luzonite AlAs4Ga3, As-site I, alloy with ordered site occupancies / r²SCAN / d_NN(I–Al) at q = 0: 2.70 Å / distance of the I atom from the lattice site, charge 0: 0.09 Å
aqueous [TaO(C2H3O2)(OH)4]²⁻ ion, distorted octahedral, singlet, ligand bound by 1 carboxyl O; ligand, in any protonation state: acetate / ωB97M-V/SMD//B3LYP-D4 with no outer waters / E(HOMO): -9.804 eV / LUMO energy (may be a diffuse state): 0.963 eV / implicit solvation energy: -878.9 kJ/mol / dipole moment μ about the centre of mass: 10.33 D
SiCl2OCH(CH3)2* → SiClOCH(CH3)2* + Cl* on the Si/Ti-terminated C54-TiSi2(131) surface (lattice parameters a < b < c) / optB88-vdW//rev-vdW-DF2 (remark: not checked against measurements) / ΔE_rxn (species adsorbed separately): -0.83 eV
diamond(111) surface with a full monolayer of H, one per top C atom, etch step (*C)3CH + H(g) → (*C)2CH2 + *C• (H• breaking the C-C back bond), cell area 0.88 nm² / transition-state theory on RPBE//r2SCAN+rVV10 (remark: r2SCAN+rVV10 missed its lab check on barriers; a lower path may exist; semilocal DFT tends to lower or remove radicals' barriers) / log10(r/s⁻¹) for barrier crossing per vacant site from the gas at 1 Torr and 25 °C: -33.6 / log10(r/s⁻¹) for barrier crossing per vacant site from the gas at 1 Torr and 250 °C: -17.1 / log10(r/s⁻¹) for barrier crossing per vacant site from the gas at 1 Torr and 600 °C: -8.3
Ru2Al3 (I4/mmm), interstitial S, under 1 bar of S2, if no compound forms / r2SCAN+rVV10 on rescaled r2SCAN geometries (remark: not checked against measurements) / base-10 logarithm of the solid solubility of sulfur at 100 °C in atoms per matrix atom: -26.6 / base-10 logarithm of the solid solubility of sulfur at 400 °C in atoms per matrix atom: -17.3 / base-10 logarithm of the solid solubility of sulfur at 800 °C in atoms per matrix atom: -12.9
solution-phase equilibrium C5H7NO4²⁻ + [Co(H2O)6]²⁺ ⇌ [Co(C5H7NO4)(H2O)3]⁰ + 3 H2O (solvent: water), ligand, in any protonation state: L-glutamate / ωB97M-V/SMD//B3LYP-D4 with 12 explicit outer waters (remark: this method missed its lab check; the method's mean absolute error on like measurements is 2.5 log units) / log10 K_assoc at T = 25 °C: 10.0 / Δ_rG⦵(25 °C): -57.3 kJ/mol
rutile TiO2 (P42/mnm), F on O's site next to Mg on Ti's site, charge 0, spin 1/2, about C1 symmetry, nucleus: O with 1 Mg at 2.06 Å and 2 Ti at 2.06 to 2.11 Å, with the most spin / r2SCAN on HSE06 geometries (remark: this charge is never the stable one; in a test radical the isotropic part was over 25% off the all-electron value) / isotropic ¹⁷O hyperfine constant A_iso: -95.2 MHz / A_dip(¹⁷O) (A∥ = A_iso + 2A_dip): -119 MHz
unsupported 6-cation-layer (001) slab cleaved from ferroelectric o-ZrO2 (Pca21), polar axis c, with 2 × (O added as a peroxide) on each face per 27 Å² cell, faces named by its polarization as cut / PBEsol on r2SCAN+rVV10 geometries (remark: not checked against measurements; the film left that phase as it relaxed, and what it became depends on the search; rough, as the bare film leaves this phase) / E_ads per O bound as peroxide (vs. bare film + O2, negative if favorable): 0.152 eV
gaseous BCl2(OH2), name: aquadichloroboron / G0W0@ωB97X-D3(BJ)//ωB97X-D3(BJ) (remark: not checked against measurements) / binding energy of occupied level 1 counted down from the HOMO, degenerate levels counted once: 7.5 eV / binding energy of occupied level 2 counted down from the HOMO, degenerate levels counted once: 11.3 eV / binding energy of occupied level 3 counted down from the HOMO, degenerate levels counted once: 11.7 eV / binding energy of occupied level 4 counted down from the HOMO, degenerate levels counted once: 12.2 eV / binding energy of occupied level 5 counted down from the HOMO, degenerate levels counted once: 12.4 eV / binding energy of occupied level 6 counted down from the HOMO, degenerate levels counted once: 12.9 eV
a shorted capacitor of polar (Pca21) Hf0.5Zr0.5O2 (111) between Ru(0001) electrodes, 6 cation planes thick, ordered alloy, hcp Ru strained to fit the film, abrupt single-domain model, polarization counted from cubic fluorite, with Zr in place of all the outermost cations at its top interface, at the bottom electrode / r2SCAN+rVV10 (remark: this method missed its lab check; includes any change in the interface's bonding) / change in electron Schottky barrier height on polarization reversal (P away from minus toward the electrode): -0.19 eV / screening length λ_eff: -0.024 Å
a single Bi adatom on Si(111), with one H on each top Si atom / transition-state theory on PBEsol (remark: the same calculation in r2SCAN+rVV10 missed its lab check on barriers; it has partly or wholly broken a bond of the surface; the prefactor is assumed, and may be tenfold off) / single-path hopping rate in the most favourable direction at 25 °C: 1.4e-05 s⁻¹ / single-path hopping rate in the most favourable direction at 100 °C: 0.062 s⁻¹ / single-path hopping rate in the most favourable direction at 250 °C: 960 s⁻¹ / single-path hopping rate in the most favourable direction at 400 °C: 210000 s⁻¹
α-quartz SiO2(0001) with 9.7 geminal silanols/nm² and 5.6 added HF/nm², one impact of a neutral 50 eV Ar atom, incident along the normal, aimed at a point 0.1 Å from the highest Si atom, on a line that passes 0.63 Å from O 3.1 Å above the top and 0.63 Å from H 2.6 Å above the top, slab at 0 K, at the moment of the greatest force on the projectile / RPBE on r2SCAN geometries (remark: not checked against measurements; one trajectory, not a mean) / system potential energy measured from that of the unperturbed target and the free projectile: 13.34 eV
O-site F dopant in amorphous InGaZnO (In/Ga/Zn = 1/1/2), where the host O atom was bonded to Zn at 1.93, 2.01 and 2.11 Å and to In at 2.08 Å / HISS (remark: a learned potential made the glass; not checked against measurements; one site in one model; includes a lasting rearrangement of the glass) / Fermi level, counted upwards from the conduction band minimum, at which the ion takes two electrons and parts into a neutral O vacancy and a distant ion (charge +1): -0.30 eV
(La, P) co-doped anatase TiO2 (1 La_Ti + 1 P_Ti in 16 f.u.), lowest-energy configuration found, zero stress / PBEsol (remark: the same calculation in r2SCAN+rVV10 missed its lab check; the rutile cell is partly reconstructed; the rutile cell can't hold a distortion that may lower it; these methods wrongly put other TiO2 phases below rutile) / relative phase energy E − E(rutile): -59.7 meV per formula unit
thermal ALD of Ni on Ni(111) from Ni(tmeda)Cl2, then O2, then H2, doses: 10 Pa for 2 s then 100 Pa for 10 s then 100 Pa for 10 s, with 5 s purges, tmeda: tetramethylethylenediamine / a mean-field microkinetic model on rev-vdW-DF2 (worse than guessing on published processes) (remark: this model missed its lab check; may miss an oxide, with no Hubbard U; the model has no sink for the precursor's carbon, so any that stays limits growth; no sign that the precursor is stable; the film may be impure; by-products leave only because the model's crowding weakens their binding) / high-temperature end of the ALD window for a scan from 50 to 400 °C: 400 °C
bare h-La2O3(0001), O atom (in CHO2; bonded to C, and to 2 La of the surface) of reacted HCOOH (split into CHO2 (on La) and H (on O)), adsorbate coverage of 0.83 per nm² / r2SCAN ΔSCF on r2SCAN+rVV10 geometries (remark: its lab check passed, but had no case like this; other products may be lower; a little less sure, as it converged slowly) / O 1s BE (vs. E_vac of the adsorbate-free surface, one-point calibration to experiment): 536.33 eV